Computed values

We ran r²SCAN+rVV10 on non-crystalline Ta<sub>0.72</sub>Hf<sub>0.15</sub>Zr<sub>0.13</sub>O<sub>2.36</sub> (remark: a learned potential made the glass) and found that its harmonic heat capacity (500 K) is 0.358 J/(g K) and its harmonic heat capacity (600 K) is 0.371 J/(g K).
We ran r²SCAN on a-Co<sub>0.67</sub>Fe<sub>0.11</sub>Ta<sub>0.1</sub>B<sub>0.12</sub> (remark: a learned potential made the glass; some cells are partly ordered) and found that its harmonic heat capacity (100 K) is 0.195 J/(g K), its harmonic heat capacity (150 K) is 0.264 J/(g K), its harmonic heat capacity (200 K) is 0.303 J/(g K), its harmonic heat capacity (250 K) is 0.326 J/(g K), its harmonic heat capacity (300 K) is 0.341 J/(g K) and its harmonic heat capacity (400 K) is 0.357 J/(g K).
We ran r²SCAN+rVV10 on non-crystalline SiAlZrO<sub>x</sub>N<sub>y</sub> (Si:Al:Zr = 59:30:11, O:N = 66:34) (remark: a learned potential made the glass) and found that its harmonic heat capacity (500 K) is 0.877 J/(g K) and its harmonic heat capacity (600 K) is 0.932 J/(g K).
We ran r²SCAN+rVV10 on non-crystalline Ge<sub>0.13</sub>Te<sub>0.37</sub>S<sub>0.5</sub> (remark: a learned potential made the glass) and found that its harmonic heat capacity (100 K) is 0.217 J/(g K), its harmonic heat capacity (150 K) is 0.263 J/(g K), its harmonic heat capacity (200 K) is 0.290 J/(g K), its harmonic heat capacity (250 K) is 0.306 J/(g K), its harmonic heat capacity (300 K) is 0.316 J/(g K) and its harmonic heat capacity (400 K) is 0.327 J/(g K).
When non-crystalline In<sub>0.35</sub>Sn<sub>0.35</sub>Ge<sub>0.3</sub>O<sub>1.825</sub> is calculated with r²SCAN+rVV10 (remark: a learned potential made the glass), the harmonic heat capacity (100 K) is 0.171 J/(g K), the harmonic heat capacity (150 K) is 0.251 J/(g K), the harmonic heat capacity (200 K) is 0.314 J/(g K), the harmonic heat capacity (250 K) is 0.361 J/(g K), the harmonic heat capacity (300 K) is 0.397 J/(g K) and the harmonic heat capacity (400 K) is 0.443 J/(g K).
When non-crystalline Al<sub>0.68</sub>Ba<sub>0.32</sub>O<sub>1.34</sub> is calculated with r²SCAN+rVV10 (remark: a learned potential made the glass), the harmonic heat capacity (500 K) is 0.600 J/(g K) and the harmonic heat capacity (600 K) is 0.626 J/(g K).
When amorphous Sn52In26Ga22 oxide is calculated with r²SCAN+rVV10 (remark: a learned potential made the glass), the harmonic heat capacity (100 K) is 0.164 J/(g K), the harmonic heat capacity (150 K) is 0.243 J/(g K), the harmonic heat capacity (200 K) is 0.306 J/(g K), the harmonic heat capacity (250 K) is 0.352 J/(g K), the harmonic heat capacity (300 K) is 0.387 J/(g K) and the harmonic heat capacity (400 K) is 0.430 J/(g K).
We ran r²SCAN+rVV10 on non-crystalline B<sub>0.74</sub>N<sub>0.26</sub> (mass density 2.911 g cm⁻³) (remark: a learned potential made the glass) and found that its harmonic heat capacity (500 K) is 1.48 J/(g K) and its harmonic heat capacity (600 K) is 1.64 J/(g K).
We ran r²SCAN+rVV10 on non-crystalline In<sub>0.66</sub>Sn<sub>0.34</sub>O<sub>1.67</sub> (remark: a learned potential made the glass) and found that its harmonic heat capacity (500 K) is 0.422 J/(g K) and its harmonic heat capacity (600 K) is 0.434 J/(g K).
When amorphous Al79La14B7 oxynitride with 10% N is calculated with r²SCAN+rVV10 (remark: a learned potential made the glass), the harmonic heat capacity (100 K) is 0.206 J/(g K), the harmonic heat capacity (150 K) is 0.339 J/(g K), the harmonic heat capacity (200 K) is 0.454 J/(g K), the harmonic heat capacity (250 K) is 0.548 J/(g K), the harmonic heat capacity (300 K) is 0.623 J/(g K) and the harmonic heat capacity (400 K) is 0.727 J/(g K).
When non-crystalline Na<sub>2</sub>O–SiO<sub>2</sub> (20 mol% Na<sub>2</sub>O, 80 mol% SiO<sub>2</sub>) is calculated with r²SCAN+rVV10 (remark: a learned potential made the glass), the harmonic heat capacity (100 K) is 0.332 J/(g K), the harmonic heat capacity (150 K) is 0.491 J/(g K), the harmonic heat capacity (200 K) is 0.616 J/(g K), the harmonic heat capacity (250 K) is 0.717 J/(g K), the harmonic heat capacity (300 K) is 0.799 J/(g K) and the harmonic heat capacity (400 K) is 0.923 J/(g K).
When non-crystalline Al<sub>0.65</sub>Si<sub>0.16</sub>Hf<sub>0.1</sub>Zr<sub>0.09</sub>O<sub>1.675</sub> is calculated with r²SCAN+rVV10 (remark: a learned potential made the glass), the harmonic heat capacity (500 K) is 0.745 J/(g K) and the harmonic heat capacity (600 K) is 0.784 J/(g K).